| crystal | system | theory | remark | result |
|---|---|---|---|---|
| bare Rh(111) | full inhibitor layer of butanethiol (bound by BuSH → C4H9S* + ½ H2), 0.99 nm² cell, 7.0 molecules per nm² | r²SCAN+rVV10 | this method missed its lab check on layers' densities and losses | reaction energy per molecule, averaged over the layer -1.84 eV |
| clean a-HfO$_{2}$ surface | reaction HfCp(NMe2)3 → Hf(C5H5)(NMe2)2* + NMe2* (HfCp(NMe2)3 = (cyclopentadienyl)tris(dimethylamido)hafnium), cell footprint 1.19 nm² | HSE06-D3(BJ)//r²SCAN+rVV10 | r2SCAN+rVV10 missed its lab check on barriers; one patch of a glass that a learned potential made | transition-state energy referenced to the reactants at infinite separation -3.04 eV |
| bare Ru(0001) surface | reaction C8H20NSi* → CH2* + C7H18NSi* at a full inhibitor layer of (tert-butyl)(dimethylamino)dimethylsilane (bound by SiMe2(tBu)(NMe2) → SiC8H20N* + ½ H2; 1.9 per nm²), cell footprint 1.57 nm² | r²SCAN+rVV10 | other bonds change too | q$_{Bader}$ of the reacting Ru atom at the transition state 0.11 e; q$_{Bader}$ of the reacting Si atom at the transition state 2.56 e; q$_{Bader}$ of the reacting C atom at the transition state -0.86 e; q$_{Bader}$ of the reacting N atom at the transition state -1.39 e |
| bare W(110) surface | reaction Hf(NMe2)4 → C8H23HfN4* + H* (by C-H scission; Hf(NMe2)4 = tetrakis(dimethylamido)hafnium) at a full inhibitor layer of pentanenitrile (bound by BuCN → C5H8N* + ½ H2; 2.7 per nm²), cell footprint 1.48 nm² | r²SCAN+rVV10 | not checked against measurements; a product has no bond to the surface, and might desorb | ΔE$_{r}$ for forming the adsorbed products from the non-interacting reactants -0.04 eV |
| OH-terminated wz-CoO(0001), 5.7 bridge-bonded OH per nm², a model for cobalt's native oxide | tricarbonyl(trimethylenemethane)ruthenium adsorbed on a full inhibitor layer of ethanol (bound by EtOH + OH* → C2H5O* + H2O; 5.7 per nm²), surface cell area 1.40 nm², p = 10 Pa | transition-state theory on r²SCAN+rVV10 | not checked against measurements; with estimated vibrations | log10 θ$_{eq}$ of the intact molecule at 250 °C, neglecting reactions -10.8 |
| bare TiN(100) surface | reaction Mo(CO)6 → Mo(CO)5* + CO* at a full inhibitor layer of bis(dimethylamino)dimethylsilane (bound by SiMe2(NMe2)2 → SiC4H12N* + C2H6N*; 1.1 per nm²), less one molecule per cell,, surface cell area 1.78 nm², p = 10 Pa | transition-state theory on rev-vdW-DF2//r²SCAN+rVV10 | not checked against measurements; from a constrained structure, not a true saddle; its electronic state is in doubt; the product can fall back, so it assumes a further step that takes 1 s; with estimated vibrations | lg(r$_{net}$ / s⁻¹) per site, competing pathways excluded, T = 150 °C 4.2; lg(r$_{net}$ / s⁻¹) per site, competing pathways excluded, T = 250 °C 1.8; lg(r$_{net}$ / s⁻¹) per site, competing pathways excluded, T = 350 °C -1.0 |
| amorphous SiO$_{2}$ with 4.1 OH per 100 Å² of surface | reaction O-H* + RuCpEt(CO)2 → O-RuEt(CO)2* + CpH (RuCpEt(CO)2 = dicarbonyl(cyclopentadienyl)(ethyl)ruthenium) at a full inhibitor layer of bis(dimethylamino)dimethylsilane (bound by SiMe2(NMe2)2 + H* → SiC4H12N* + C2H7N; 2.1 per nm²), less one molecule per cell,, surface cell area 1.45 nm², p = 10 Pa | transition-state theory on ωB97M-V//r²SCAN+rVV10 | not checked against measurements; one patch of a glass that a learned potential made; the reference layer relaxed to a lower form; the slab has a lower form; with estimated vibrations | log10 k$_{fwd}$ (k$_{fwd}$ in s⁻¹, adsorbed reactant) at 250 °C -8.8 |
| amorphous Al$_{2}$O$_{3}$ with 7.2 OH per 100 Å² of surface | reaction O-H* + InMe3 → O-InMe2* + CH4 (InMe3 = trimethylindium) at a full inhibitor layer of (dimethylamino)trimethylsilane (bound by SiMe3(NMe2) + H* → SiC3H9* + C2H7N; 2.7 per nm²), less one molecule per cell,, surface cell area 1.11 nm², p = 10 Pa | transition-state theory on HSE06-D3(BJ)//r²SCAN+rVV10 | not checked against measurements; one patch of a glass that a learned potential made; the slab has a lower form; with estimated vibrations | lg(r$_{net}$ / s⁻¹) per site, competing pathways excluded, T = 150 °C 2.5; lg(r$_{net}$ / s⁻¹) per site, competing pathways excluded, T = 250 °C 1.8; lg(r$_{net}$ / s⁻¹) per site, competing pathways excluded, T = 350 °C 1.1 |
| bare Cu(111) surface | reaction [C5H9O2]* + HfCl4 → Cl* + [C5H9O2]HfCl3* at a full inhibitor layer of pivalic acid (bound by tBuCOOH → C5H9O2* + ½ H2; 3.4 per nm²), surface cell area 1.48 nm², p = 10 Pa | transition-state theory on rev-vdW-DF2//r²SCAN+rVV10 | not checked against measurements; a chelated product may be lower; a product has no bond to the surface, and might desorb; from a constrained structure, not a true saddle; the top may be a constrained point on the way into the layer; with estimated vibrations | log10 of the reverse rate constant in s⁻¹ at 250 °C 0.8 |
| amorphous TiO2 with 4.1 OH per nm² | reaction Ru(acac)2(CO)2 → Ru(acac)2(CO)* + CO (Ru(acac)2(CO)2 = bis(acetylacetonato)dicarbonylruthenium), 1.46 nm² cell | r²SCAN+rVV10 | this method missed its lab check on barriers; a lower, reacted state exists; one patch of a glass that a learned potential made | ΔE‡ (from the adsorbed state) 1.55 eV |
| Cu2O(100) with 5.6 bridging OH per nm² (a model of copper's native oxide), carrying the product of O-H* + MoO2(acac)2 → O-MoO2(acac)* + Hacac | reaction MoO2(acac)* + H2 → MoHO2* + Hacac, surface cell area 1.43 nm², p = 10 Pa | transition-state theory on r²SCAN+rVV10 | not checked against measurements; the precursor's own reaction is doubtful | lg(r$_{net}$ / s⁻¹) per site, competing pathways excluded, T = 150 °C -10.8; lg(r$_{net}$ / s⁻¹) per site, competing pathways excluded, T = 250 °C -8.0; lg(r$_{net}$ / s⁻¹) per site, competing pathways excluded, T = 350 °C -6.2; lg(r$_{net}$ / s⁻¹) per site, competing pathways excluded, T = 450 °C -4.9 |
| clean c-TaN(100), distorted | reaction [C2H3O2]* + HfCl4 → Cl* + [C2H3O2]HfCl3* at a full inhibitor layer of acetic acid (bound by AcOH → C2H3O2* + ½ H2; 5.2 per nm²), cell footprint 1.54 nm² | optB88-vdW//r²SCAN+rVV10 | not checked against measurements; its electronic state is in doubt; the ideal slab's distortion is peculiar to this cell | ΔE‡ (from the adsorbed state) 0.86 eV |
| bare Mo(110) surface | reaction Ru(cymene)(chd) → C16H21Ru* + H* (by C-H scission; Ru(cymene)(chd) = (1,3-cyclohexadiene)(p-cymene)ruthenium), surface cell area 1.12 nm², p = 10 Pa | transition-state theory on optB88-vdW//r²SCAN+rVV10 | r2SCAN+rVV10 missed its lab check on sticking probabilities; crowded by its periodic images | log10 of the reverse rate constant in s⁻¹ at 250 °C 10.2; log10 of the reactive sticking probability at 250 °C 0.0 |
| (110)-oriented silicon terminated with one hydrogen per topmost surface atom | Si3H8 adsorbed, cell footprint 1.25 nm² | r²SCAN+rVV10 | not checked against measurements | E$_{ads}$ of the molecule (negative = bound) -0.33 eV |